DFT results

Formula, Symmetry, Case, Theory, Remark, Result
amorphous TiO2 with 4.1 OH per nm², -, "HfCl4 adsorbed on a full inhibitor layer of bis(dimethylamino)dimethylsilane (bound by SiMe2(NMe2)2 + H* → SiC4H12N* + C2H7N; 2.0 per nm²), less one molecule per cell,, 1.46 nm² cell", transition-state theory on r2SCAN+rVV10, not checked against measurements; one patch of a glass that a learned potential made; with estimated vibrations, "kB T² d ln k_des/dT for molecular desorption at 250 °C 1.70 eV; log10 of the desorption prefactor of the molecularly adsorbed species in s⁻¹ at 250 °C 17.8; 150 °C rate constant for desorption as the intact molecule, as log10(k/s⁻¹) -2.5; 250 °C rate constant for desorption as the intact molecule, as log10(k/s⁻¹) 1.4; 350 °C rate constant for desorption as the intact molecule, as log10(k/s⁻¹) 4.0"
Pca2₁ Hf0.5Zr0.5O2, -, "biaxially strained (+1%) (011) film, one Hf16Zr16O64 special quasi-random supercell, monodomain state, direction 1 the long axis and direction 3 the polar axis, with P measured from fluorite", r2SCAN, not checked against measurements, elastic modulus C11 320 GPa; elastic modulus C22 385 GPa; elastic modulus C33 383 GPa; elastic modulus C23 121 GPa; elastic modulus C13 85 GPa; elastic modulus C12 118 GPa
"dimethylamine, (CH3)2NH, on the bare Rh (111) face", -, "undissociated, 1.01 molecules/nm²", r2SCAN+rVV10, -, "min. d(N–Rh), adsorbate N to surface Rh 2.15 Å; largest Δd(C-N) on adsorption 0.022 Å"
a-InGaZnO (In:Ga:Zn = 2:1:2), -, "Zn atom (bonded to 4 O; 3.69 Å from the defect) at an O vacancy (charge 0; the missing O was bonded to 1 In, 1 Ga and 1 Zn; nearest metals Ga at 1.5 Å, Zn at 1.6 Å, In at 2.2 Å, Zn at 3.3 Å and Zn at 3.4 Å)", LAK on r2SCAN geometries, such values missed their lab check; a learned potential made the glass, electric quadrupole interaction constant C_Q(⁶⁷Zn) 17.2 MHz
step in which adsorbed C2H2 and adsorbed O react to give adsorbed CHC and adsorbed OH on Ni(111), -, -, rev-vdW-DF2, -, "r(C···H) of the scissile bond in the transition structure 1.42 Å; H–O distance in the transition state, forming bond 1.26 Å; ν‡ (magnitude of the imaginary frequency, fixed slab) 1672 1/cm; Bader charge on the adsorbate in the transition state (net) -1.28 e; ZPE(TS) − ZPE(reactant state) -0.16 eV"
gaseous Sn(O)Me2, -, name: dimethyloxotin, ωB97M-V//ωB97X-D3(BJ), -, O 2p character of the vertically ionized orbital 88 %; C 2p character of the vertically ionized orbital 8 %; root-mean-square orbital radius r_rms of the electron removed by vertical ionization 1.4 Å
"SiCO glass without hydrogen (carbon content 9 at.%, represented by Si42C10O64)", -, "reaction Si-C + H2 → Si-H + H-C of one molecule with one Si-C bond, at a representative 1.92 Å Si–C bond, with the attacked Si coordinated by 2 O and 2 C, and the leaving C by 4 Si at 100°, 110° and 113° to that bond", r2SCAN+rVV10, the glass is a bond-switching model, zero-point shift in the energy of the molecular precursor state at the bond (free gas and empty glass as reference) 0.22 eV; ΔE_ZPE for the reaction (starting from the free gas and the empty glass) 0.29 eV
Y + In system (two neutral atoms in free space), -, "lowest-lying state found, central collision (b = 0), energy in the centre-of-mass frame", scalar-relativistic Hartree-Fock, not checked against measurements, r_min at 1 eV 2.418 Å; r_min at 3 eV 2.206 Å; r_min at 10 eV 1.876 Å; r_min at 30 eV 1.547 Å; r_min at 100 eV 1.207 Å; r_min at 300 eV 0.937 Å
La_Hf in a-HfO2 between platinum electrodes with (111) surfaces, -, "2.6 Å from the outermost electrode plane at interface 1, site bonded to 6 O, 9.9×10¹³ cm⁻²", HSE06, one site in one model; includes another atom's leaving its site; includes a wider rearrangement of the stack; run without spin; a hybrid's energy for a metal is a doubtful reference; not checked against measurements, "formation energy for an electron chemical potential equal to the electrode Fermi level, using double-hcp La and hcp Hf as elemental references 1.46 eV"
reaction Ir(C2H4)2(acac)* → Ir(CH3C(O)CC(CH3)O)(C2H4)2* + H* on Ir(211), -, acac: acetylacetonate, r2SCAN+rVV10//rev-vdW-DF2, the same calculation in rev-vdW-DF2 missed its lab check; it probably has a faster way to split, "energy barrier for the surface reaction from the adsorbed initial state 0.93 eV; apparent activation barrier, referenced to the gas-phase reactant -2.98 eV"
P + Cu system (two neutral atoms in free space), -, lowest-energy electronic state found, scalar-relativistic r2SCAN, -, HOMO eigenvalue at an interatomic distance of 1.1 Å -5.49 eV; HOMO eigenvalue at an interatomic distance of 1.2 Å -5.66 eV; HOMO eigenvalue at an interatomic distance of 1.3 Å -5.80 eV; HOMO eigenvalue at an interatomic distance of 1.4 Å -5.90 eV; HOMO eigenvalue at an interatomic distance of 1.5 Å -5.84 eV; HOMO eigenvalue at an interatomic distance of 1.6 Å -5.75 eV
Ti solute at the bcc Mo Σ13 (510)[001] STGB, -, "sitting substitutionally on Mo positions, solute excess counted as 1.32 solute atoms per nm²", r2SCAN + Landauer transport, this method missed its lab check on pure metals' clean boundaries; may not be converged, impurity-induced excess boundary resistance (resistance × area) 0.057 fΩ m²; resistance–area product (RA) 0.645 fΩ m²; average reflection probability R 44.3 %; Landauer G/A 0.6872 ×10¹⁵ S/m²
the reaction cyclo[CH2CH2CH2CH2CH2]* → cyclo[CH2CH2CH2CH2CH]* + H* on Si-terminated PtSi(011) (axes b < a < c), -, -, harmonic transition-state theory on RPBE//rev-vdW-DF2, "the reactant is unbound in this method, so this means little", decadic logarithm of the forward rate coefficient in s⁻¹ at 200 °C -0.9; decadic logarithm of the forward rate coefficient in s⁻¹ at 300 °C 1.3; decadic logarithm of the forward rate coefficient in s⁻¹ at 400 °C 2.8
"3C-SiC:P (F-43m, 1.56% of C sites, [P] = 7.6×10²⁰ cm⁻³)", -, "periodic charge-neutral doping, pristine r2SCAN lattice constants, SOC not included", TASK on r2SCAN geometries, not checked against measurements, number of free electrons donated by each dopant atom 1
"bare, unpassivated (110) RuAl", -, "F atom (bonded to Al and 2 Ru of the surface) of reacted NF3 (split into N (on Al and Ru) and 3 × F (on Al and Ru)), θ = 1.00 nm⁻²", r2SCAN ΔSCF on r2SCAN+rVV10 geometries, "its lab check passed, but had no case like this; other products may be lower", binding energy Eb of the fluorine 1s level with respect to the Fermi energy after calibration to one experimental line 684.38 eV
unmodified copper (111), -, "ordered monolayer of the amine C18H39N (R-NH2 → RNH2*, R = octadecyl)", optB88-vdW on rev-vdW-DF2 geometries, "not checked against measurements; a small difference, which magnifies errors", "ΔE per added molecule (3.64 → 4.55 molecules/nm², ΔE < 0 favorable) -2.5 eV; ΔE per added molecule (4.55 → 5.21 molecules/nm², ΔE < 0 favorable) -2.3 eV"
"atomic Cl adsorbed on TiN(111), with a full layer of O in the places of the next N", -, θ = 1.08 nm⁻², r2SCAN+rVV10, not checked against measurements; an idealized termination; a bond of the surface opens, "E_slab+ads − E_slab − E_ads,free -3.53 eV; energy of adsorption from half an isolated Cl2 molecule -2.22 eV"
low-density a-InGaZnO4 model with ρ = 5.53 g·cm⁻³, -, "O atom (bonded to 1 In, 1 Ga and 1 Zn; 3.68 Å from the defect) at an O vacancy (charge 0; the missing O was bonded to 1 In, 1 Ga and 1 Zn; nearest metals Zn at 1.4 Å, Ga at 1.7 Å, In at 1.9 Å, Zn at 2.8 Å and Zn at 3.4 Å)", r2SCAN, such values missed their lab check; a learned potential made the glass, ¹⁷O QCC (C_Q) 4.10 MHz; ηQ 0.75
TiN(001)/a-ZrO2/TiN(001) MIM structure, -, model's 21 Zr atoms bonded to seven O in the amorphous ZrO2 in a stack, PBEsol on r2SCAN geometries, "atoms' shifts narrowly missed their lab check; one small model of the interface; the stack has a lower, rebuilt form; the shift's zero is unsure by a few tenths of an eV", "average initial-state Zr 3d core-level shift relative to the mean line in amorphous ZrO2 3 to 5.5 Å from the metal 0.22 eV; minimum initial-state contribution to the Zr 3d binding-energy shift, measured from the mean line 3 to 5.5 Å into the amorphous ZrO2 from the metal -0.19 eV; highest Zr 3d binding energy shift in the initial-state approximation, relative to the average binding energy in amorphous ZrO2 at 3–5.5 Å from the metal 0.91 eV"
β-ZrF4(100) surface, -, "reaction Zr(OiPr)* + F* + iPrOH(g) → Zr(OiPr)2* + HF(g) at a top Zr atom (originally bonded to 6 F), 1.54 nm² supercell", ωB97M-V//r2SCAN+rVV10, not checked against measurements; a state may be metastable, ligand-uptake reaction energy 0.13 eV
aqueous cleavage of the Si-Si bond of SiH(OSiH3)2-SiH3 (a cluster model of silicon's native oxide) by water, -, "3 additional explicit water molecules, pure water, associative mechanism", ωB97M-V/SMD//B3LYP-D4, this method missed its lab check, "in vacuo electronic energy contribution to the free energy of activation at 25 °C 139.6 kJ mol⁻¹; ΔΔG‡_solv (continuum model, 25 °C) -93.8 kJ mol⁻¹; contribution of the zero-point energy change to the free energy of activation at 25 °C 2.8 kJ mol⁻¹; thermal contribution to the activation enthalpy (excluding zero-point energy) at 25 °C -4.2 kJ mol⁻¹; activation entropy term −TΔS‡ at 25 °C 55.0 kJ mol⁻¹"
the reaction 2 TiAl(s) + TiCl4(g) → TiAl2(s) + 2 TiCl2(s), -, -, rev-vdW-DF2, "this method missed its lab check, putting depositions too far uphill", "ΔE_rxn (electronic) -1.79 eV; free energy of reaction, ΔGr, at 200 °C and a partial pressure of 1 bar for each gas -0.57 eV; free energy of reaction, ΔGr, at 300 °C and a partial pressure of 1 bar for each gas -0.33 eV; free energy of reaction, ΔGr, at 400 °C and a partial pressure of 1 bar for each gas -0.10 eV"
the reaction CH3CH2C* → CH3CHC* + H* on Ni-terminated δ-Ni2Si(100) (axes b < a < c), -, -, harmonic transition-state theory on optB88-vdW//rev-vdW-DF2, the same calculation in rev-vdW-DF2 missed its lab check on barriers, "decadic logarithm of the forward rate coefficient in s⁻¹ at 200 °C 9.8; decadic logarithm of the forward rate coefficient in s⁻¹ at 300 °C 10.4; decadic logarithm of the forward rate coefficient in s⁻¹ at 400 °C 10.9; log10 of the site-normalized backward rate constant in s⁻¹ at unit coverages, 300 °C 8.9"
HfF4 (100) surface, -, "reaction HfCl* + F* + HCl(g) → HfCl2* + HF(g) at a top Hf atom (originally bonded to 6 F), 1.52 nm² supercell", r2SCAN+rVV10, not checked against measurements; a state may be metastable, ligand-uptake reaction energy 0.36 eV
a-InGaZnO (In:Ga:Zn = 1:1:4), -, "In atom (with a share of the trapped electrons; neighbours O at 2.06, 2.06, 2.12 and 2.23 Å; nearest metal Zn at 2.82 Å; 1.92 Å from the defect) at an O vacancy (charge 0; the missing O was bonded to 1 In and 3 Zn; nearest metals Zn at 1.5 Å, Zn at 1.7 Å, In at 1.9 Å, Zn at 2.5 Å and Zn at 3.6 Å)", r2SCAN, not checked against measurements; a learned potential made the glass; with the core hole its sign may differ, "In 1s binding energy shift in the initial-state approximation, relative to the In mean in the pristine film 0.07 eV; initial-state ΔBE(In 1s) vs. the same atom without the defect 0.48 eV"
Ta2N, P-31m, molybdenum in an interstitial position (Mo_i), PBEsol on r2SCAN geometries, "not checked against measurements; a lower, disordered structure isn't counted; it pushes an atom of N off its site", heat of solution of Mo from bulk molybdenum 8.33 eV
"SiGe:P (F-43m, N_P = 7.3×10²⁰ cm⁻³, 3.12% of Ge sites)", -, "ordered alloy, neutral dopants in a periodic supercell, undoped r2SCAN lattice parameters, without SOC", r2SCAN, not checked against measurements, "doping-induced valence band edge shift (aligned at the host cores) -0.060 eV; unfolded spectral weight of the valence band maximum 98 %; proportion of the VBM wavefunction residing on P 1.1 %; energy shift of the bottom of the conduction band on doping, with the cores of the host atoms lined up -0.071 eV; spectral weight retained by the conduction band edge 96 %; CBM weight on P 4.0 %"
Ru(0001) (clean surface), -, "O atom (in C4H11OSi; bonded to C and Si) of reacted SiMe3(OEt) (split into C4H11OSi (on Ru) and CH3 (on Ru)), θ = 0.99 nm⁻²", r2SCAN+rVV10, other products may be lower, length of the O–C bond 1.39 Å; length of the O–Si bond 1.69 Å; height z (z = 0 at the top heavy atom of the adsorbate-free surface) 3.2 Å
"aminated monoclinic HfO2(001), with 3.8 bridging NH2 and 3.8 bridging OH per nm²", -, "surface O atom (bonded to 2 Hf, and to Hf of the adsorbate; accepting an H bond from O; 0.4 Å below the adsorbate-free surface's top heavy atom) beside the adsorbed product of the step N-H* + Hf(NMe2)4 → N-Hf(NMe2)3* + HNMe2, coverage 0.95 per nm²", r2SCAN ΔSCF on r2SCAN+rVV10 geometries, "its lab check passed, but had no case like this; the surface is metastable, as it has a lower form; the product may have lower forms", "O 1s binding energy (referenced to the vacuum level of the adsorbate-free surface, calibrated to one measured line) 534.57 eV; O 1s core-level shift with respect to the substrate line -0.14 eV; O 1s core-level shift excluding final-state screening, relative to the same line of the substrate -0.14 eV; core-hole screening contribution to the O 1s BE shift relative to the substrate signal 0.00 eV"
"loss of one H atom from adsorbed CoH(PF3)4 to the surface, forming Co(PF3)4* and H*, on Si-terminated CoSi2(111)", -, -, harmonic transition-state theory on rev-vdW-DF2, this method missed its lab check on barriers; the surface itself rearranges, "log10 of the site-normalized backward rate constant in s⁻¹ at unit coverages, 300 °C 9.9"
"Pca2₁ Hf0.5Zr0.5O2 with 3.12% Ba on cation sites, compensated by vacancies on 1.56% of O sites", -, "film orientation (001), 0% biaxial strain, Zr16Hf15BaO63 simulation cell, one quasi-random structure", r2SCAN+rVV10, not checked against measurements, cell parameter a 5.272 Å; unit-cell dimension along the b axis 5.043 Å; c-axis length 5.090 Å
polar o-phase HfO2:Ce (12.5% of cations) with the Ce atoms clustered on neighbouring sites, -, "zero stress, Hf28Ce4O64 supercell, homogeneous polarization switching via the tetragonal phase", LDA, not checked against measurements, "barrier height for polarization switching 46.9 meV per formula unit; ΔE(reversed − initial), same dopant site occupancy 0.0 meV per formula unit; Psp (half the switching charge along c) 50.2 μC/cm²"